Compound  System  Functional  Remark  Energy change on moving the solute from a substitutional site in bulk Cu to the most stable segregation site [eV]
ruthenium at the Σ5 (210)[001] symmetric tilt grain boundary in fcc copper  area per solute atom of 0.86 nm²  RPBE  the same calculation in r2SCAN missed its lab check  0.03